Calculated properties

α-cristobalite SiO2(101) with 4.9 single silanols per nm², Ta atom (in C2H5Cl3Ta; bonded to C and 3 Cl, and to 2 O of the surface) of the adsorbed product of the step O-TaCl4* + BEt3 → O-TaEtCl3* + BEt2Cl (earlier: TaCl5 binds at O-H and loses Cl as HCl), coverage 0.61 per nm² by r2SCAN on r2SCAN+rVV10 geometries (remark: the product may have lower forms) => Bader charge of Ta (ground state) 2.57 e, Bader charge of Ta (with the core hole, counting its charge) 2.29 e, adsorbate's gain of Bader electrons with the core hole (which overstates the charge transfer) 0.32
rutile cell of 8 TiO2 formula units with substitution of 1 Sc for Ti and 1 F for O, clamped single-domain crystal at 0 K, lowest-energy atomic arrangement found, optimized at zero stress, space group Imm2, referred to ideal rutile axes a ≤ b by PBEsol (remark: the same calculation in r2SCAN+rVV10 missed its lab check; undoped rutile TiO2 comes out much too soft) => mean static permittivity 114, static permittivity along a 119, static permittivity along b 119, static permittivity along c 105
amorphous In-Zn oxide (In:Zn = 1:1), O atom (bonded to 1 In and 4 Zn; 4.00 Å from the defect) at an O vacancy holding one H (charge +1; as H on metal; the missing O was bonded to 1 In and 3 Zn; nearest metals Zn at 1.9 Å, Zn at 2.0 Å, Zn at 2.2 Å, In at 2.4 Å and Zn at 3.0 Å) by r2SCAN (remark: such values missed their lab check; a learned potential made the glass) => quadrupole coupling C_Q of ¹⁷O 2.79 MHz, field-gradient asymmetry η 0.20
4H-SiC, nearest-neighbor H_i–P_Si pair, most favourable atomic arrangement for each defect charge by HSE06 (remark: not checked against measurements) => relaxation volume (charge 0) 0.0 Å³, slope of the formation energy with tensile biaxial strain in the (001) plane (charge 0) 19 meV/%, slope of the formation energy with tensile strain under uniaxial stress along [100] (charge 0, minimum over orientations) -2 meV/%, slope of the formation energy with tensile strain under uniaxial stress along [100] (charge 0, maximum over orientations) 12 meV/%
clean Ru(0001), reaction MoCl5 → MoCl4* + Cl* at a full inhibitor layer of aniline (bound by aniline → C6H6N* + ½ H2; 1.9 per nm²), less one molecule per cell,, 1.57 nm² surface unit cell, gas-phase pressure of 10 Pa by transition-state theory on rev-vdW-DF2//r2SCAN+rVV10 (remark: not checked against measurements; an unconfirmed saddle; its electronic state is in doubt; other bonds change too; the product can fall back, so it assumes a further step that takes 1 s; with estimated vibrations) => log10 of the net rate per site in s⁻¹, ignoring competing reactions (250 °C) 4.1, log10 of the net rate per site in s⁻¹, ignoring competing reactions (400 °C) 3.7, log10 of the net rate per site in s⁻¹, ignoring competing reactions (550 °C) 3.2
surface reaction SiF(CH3)3_ads → Si(CH3)3_ads + F_ads on single-crystal Ir(111) by harmonic transition-state theory on RPBE//rev-vdW-DF2 (remark: the reactant is unbound in this method, so this means little) => log10 of the forward rate constant in s⁻¹ (200 °C) -5.9, log10 of the forward rate constant in s⁻¹ (300 °C) -2.8, log10 of the forward rate constant in s⁻¹ (400 °C) -0.6
Si-I, C_i center, net charge +1, 1 unpaired e⁻, 1E20 defects/cc, free-carrier scattering omitted by r2SCAN + T-matrix and Boltzmann transport (remark: this method missed its lab check on dopants that give free carriers; leaves out scattering by the defect's spin or reorientation) => mean phonon-defect scattering rate from the force-constant change alone (1 THz) 0.37 ns⁻¹, mean phonon-defect scattering rate from the force-constant change alone (1.5 THz) 2.6 ns⁻¹, mean phonon-defect scattering rate from the force-constant change alone (2 THz) 15 ns⁻¹, mean phonon-defect scattering rate from the force-constant change alone (3 THz) 120 ns⁻¹, mean phonon-defect scattering rate from the force-constant change alone (4 THz) 100 ns⁻¹, mean phonon-defect scattering rate from the force-constant change alone (6 THz) 87 ns⁻¹
polar orthorhombic (Pca21) ZrO2, (001) film at -1% biaxial strain, uniform polarization reversal with the polar and spacer layers swapping roles by PBEsol (remark: the same calculation in r2SCAN+rVV10 missed its lab check; real films switch at far lower fields) => intrinsic coercive field from the path's steepest slope (forward) 10.6 MV/cm, intrinsic coercive field from the path's steepest slope (backward) 10.6 MV/cm
Si2CN4 [No. 41], As_C center, atoms exchanged with reservoirs of the pure elements by r2SCAN with HSE06 band edges (remark: not converged with the cell's size; not checked against measurements) => formation energy with Fermi level in mid gap 2.10 eV, most stable charge with Fermi level in mid gap -1 e
MoSi2 (molybdenum silicide), step running along the [1-11] direction on the (110) facet, C11b structure, unreconstructed, one layer high, from the vicinal (4 3 -1) surface with terraces 13.7 Å wide, third lowest-energy edge termination in PBEsol at midway chemical potentials, whose least coordinated atom is Mo with 5 neighbours, with 1 fewer Si atom per period than the crystal and its terraces would have by LDA on rescaled PBEsol geometries (remark: such dipoles came out smaller than the few measured ones) => step dipole moment per period (positive if it lowers the work function) 0.423 D
gas-phase dissociative electron attachment e⁻ + WOF4(OMe2) → WOF4⁻ + Me2O by ωB97M-V//ωB97X-D3(BJ) (remark: not checked against measurements) => thermochemical threshold energy at 0 K -1.56 eV
amorphous InGaZnO4, O atom (bonded to 1 In, 1 Ga and 1 Zn; 2.73 Å from the defect) at an O vacancy holding two H (charge +2; as one H on metal and a hydroxyl; the missing O was bonded to 3 In and 1 Zn; nearest metals In at 1.8 Å, Zn at 2.0 Å, In at 2.4 Å, In at 2.6 Å and Ga at 3.5 Å) by LAK on r2SCAN geometries (remark: such values missed their lab check; a learned potential made the glass; includes a lasting rearrangement of the glass) => quadrupole coupling C_Q of ¹⁷O 4.09 MHz
ordered Hf0.5Zr0.5O2 [No. 7], La_Hf center, polar orthorhombic phase, Hf and Zr in alternate (001) planes, charge +1, spin 1, about C1 symmetry, nucleus: Hf with 7 O at 2.02 to 2.25 Å, 7.2 Å from the atom with the most spin by DD-PBE0 on HSE06 geometries (remark: a lower, rearranged state exists; the defect's images may have set the spin's place) => net spin on the atom (in its Voronoi cell) -0.011 electrons
a Si dangling bond (backed by three N) with P in place of the Si near the interface of SiO2 on Si3N4, 6.8 Å into the amorphous Si3N4 from interface 1 by r2SCAN (remark: one site in one model; shallow levels aren't counted) => stable charge with the Fermi level at the VBM of amorphous Si3N4 2 e, stable charge with the Fermi level at the CBM of amorphous Si3N4 -2 e
reaction [Co(H2O)6]²⁺ + C4H2O4²⁻ ⇌ [Co(C4H2O4)(H2O)5] + H2O in aqueous solution, ligand, in any protonation state: maleate by ωB97M-V/C-PCM//B3LYP-D4 with no outer waters (remark: the same calculation in ωB97M-V/SMD missed its lab check) => log10 of the binding constant at 25 °C 18.7
2×1-reconstructed (100) face of germanium with each row consisting of identically oriented OH–Ge–Ge–H dimers, band of the rock of CH3 bonded to Si (mixed with the antisymmetric Si-C stretch of CH3 bonded to Si; the 2nd highest in wavenumber of 3 such; 2 modes per cell) at the reacting site after the step O-H* + SiMe3(NMe2) → O-SiMe3* + HNMe2, 1.3 nm² supercell by r2SCAN+rVV10 (remark: the product may have lower forms) => share of the named motion in the band 62 %